Li₄O₆SiTi [Cm, #8] by r2SCAN => mass per unit volume 2.66 g cm⁻³, energy relative to competing phases 38 meV/atom, E_coh 5.49 eV atom⁻¹
CaGeHg [P6₃/mmc, #194] by r2SCAN => mean atomic volume 24.3 A^3/atom